DFT-r2SCAN predicts that an O atom (bonded to 1 In, 1 Ga and 1 Zn; 2.52 Å from the defect) at interstitial H (charge -1; as H on metal; nearest metals Ga at 1.6 Å, Ga at 1.8 Å, Ga at 2.6 Å, Zn at 2.7 Å and Zn at 3.4 Å) in low-density a-InGaZnO4 model with ρ = 5.24 g·cm⁻³ (remark: not checked against measurements; a learned potential made the glass; usually not the lowest form at this charge; without the cell's charged background, about 0.2 eV higher per unit of positive charge; with the core hole its sign may differ) has an initial-state O 1s binding energy relative to the average for oxygen in the defect-free film of -0.39 eV and an initial-state O 1s core-level binding energy shift relative to the same atom in the defect-free structure of -0.25 eV.